Calculated properties

[DFT (r2SCAN)] Cu5AgZn6 (space group Cmmm): permittivity at 633 nm (ε1) = -11, permittivity at 633 nm (ε2) = 3.0
[DFT (r2SCAN)] TaVMo2 (space group Pmma): resistivity times mean free path along worst axis = 9.56 ×10⁻¹⁶ Ω m²
[r2SCAN+rVV10] Tl2BeSnSe4 (space group I-4): mean Bader charge (Tl) = 0.59 e, mean Bader charge (Be) = 1.63 e, mean Bader charge (Sn) = 1.22 e, mean Bader charge (Se) = -1.01 e
[hybrid DFT (HSE06)] K3NdBi2Se6 (space group C2/m) (remark: 4f levels left out): computed least direct gap = 2.68 eV